First-principles data

With DFT (r2SCAN), we obtain for tetragonal Ge2SiC [P-4m2, no. 115] (-3% equibiaxial strain in (001)) a lattice constant a of 3.463 Å, a lattice constant c of 5.245 Å, a density of 4.894 g/cm³, a mean distance to the nearest neighbour of 2.116 Å, a shortest distance from Ge to its first shell of neighbours of 2.054 Å and a longest distance from Ge to its first shell of neighbours of 2.302 Å.
As measured, Ge (Fd-3m) has a shear modulus of 52 GPa (300 K), a Young's modulus of 132 GPa, a C11 of 128.4 GPa (single crystal, 298 K, adiabatic), a C12 of 48.23 GPa (single crystal, 298 K), a C44 of 68.3 GPa (diamond, 298 K, ultrasound) and a Poisson's ratio of 0.28. Calculations on α-germanium with PET-OMAD-S (machine-learned potential) yield a shear modulus (Hill average) of 39.44 GPa, a Young's modulus (Hill average) of 97.97 GPa, an elastic constant C11 of 101.6 GPa, an elastic constant C12 of 44.10 GPa, an elastic constant C44 of 48.73 GPa and a Poisson's ratio (Hill average) of 0.242.